Calculated properties

| Crystal | Symmetry | Case | Method | Remark | Result |
|---|---|---|---|---|---|
| rhombohedral YOF | - | boron diffusing interstitially, triply positive | hybrid DFT (HSE06) | In r2SCAN a form with the displaced host atom further from the guest, or the host further rearranged, lies up to 0.2 eV below the lowest compact form; In r2SCAN the search met a form with two or more host atoms on other elements' sites, 1.2 eV under the path's top | migration barrier within the (0 0 1) plane 1.00 eV |
| hexagonal Y5Ge3O | P63/mcm | oxygen diffusing interstitially, path: the easiest | r²SCAN on a learned potential's paths | - | migration energy barrier 0.71 eV |
| GaN | - | germanium diffusing interstitially, doubly positive | hybrid DFT (HSE06) | this method missed its lab check | migration energy within the (0 0 1) plane 0.85 eV |
| cubic Co3NiSi8 | Pm-3m | silicon diffusing interstitially, path: the easiest | r²SCAN on a learned potential's paths | - | migration energy barrier 1.85 eV |
| CdTe | - | argon diffusing interstitially, net charge 0 | RPA+ on HSE06's orbitals | this method missed its lab check | activation energy for 3D migration 0.88 eV |
| monoclinic HfO2 | - | helium diffusing interstitially, net charge 0 | RPA+ on HSE06's orbitals | this method missed its lab check | migration energy within the (1 0 0) plane 1.82 eV |
| β-Ga2O3 | - | iron diffusing interstitially, doubly positive, unpaired electrons: 4 | RPA+ on HSE06's orbitals | In earlier runs, with structures that HSE06 relaxed itself, its barrier was 0.40 eV, so r2SCAN's may not suit this or the later methods; this method missed its lab check | migration energy along the [0 1 0] direction 0.10 eV |
| CsCl-type CsCl | - | chlorine vacancy diffusion, singly positive | CCSD(T) embedded in RPA+ | not checked against measurements | hopping barrier ΔE_m for the shortest site-to-site jump (4.14 Å) 0.33 eV |
| chalcopyrite GaAlP2 | - | aluminum diffusing interstitially, ion charge: 3, path: the easiest | HSE06 on a learned potential's paths | - | migration energy barrier 1.29 eV |
| InP | - | antimony diffusing interstitially, singly positive | DFT (r2SCAN) | - | migration barrier for 3D diffusion 1.04 eV |
| SiC | - | K migration by the interstitial mechanism, 3C, charge +1, unpaired electrons: 2 | RPA+ on r²SCAN's orbitals | If the spin changes on the way, to 0 unpaired electrons, the barrier in r2SCAN could be as low as 1.42 eV; If the spin changes on the way, to 0 unpaired electrons, the barrier in HSE06 could be as low as 1.24 eV; this method missed its lab check | activation energy for 3D migration 1.63 eV |
| HfSiO4 | - | Al migration by the interstitial mechanism, zircon-type, charge +3 | DFT (r2SCAN) | this method missed its lab check | migration energy along the [0 0 1] direction 0.55 eV |
| alpha-MoSi2 | - | silicon vacancy diffusion, path: the easiest | r²SCAN on a learned potential's paths | - | migration energy barrier 0.62 eV |
| GaAs | - | iron diffusing interstitially, singly positive, unpaired electrons: 3 | hybrid DFT (HSE06) | The search reached its limit of time before it had tried every likely hop, so a lower path is likelier than usual | migration barrier for 3D diffusion 0.47 eV |
| α-quartz GeO2 | - | hydrogen diffusing interstitially, singly positive | DFT (r2SCAN) | - | migration barrier for 3D diffusion 0.30 eV |
| zircon-type ZrSiO4 | - | chlorine diffusing interstitially, singly negative | DFT (r2SCAN) | In r2SCAN a form with the displaced host atom further from the guest, or the host further rearranged, lies up to 0.5 eV below the lowest compact form; this method missed its lab check | migration energy along the [0 0 1] direction 0.06 eV |